First-principles data

- Nd2 S2 Te1 (P3̄m1, no. 164), (0001) surface plane: r²SCAN specific surface energy 0.5 J/m²
- Cu1 Sb3 Zr2 (P4̄m2, no. 115), (001) surface plane: r²SCAN specific surface energy 0.7 J/m²
- Mn6 N1 Zn2 (I4/mmm, no. 139), (101) surface plane: r²SCAN specific surface energy 1.5 J/m²
- C15 LaOs₂ (Fd3̄m, no. 227), (111) surface plane, different surface termination: r²SCAN specific surface energy 1.5 J/m²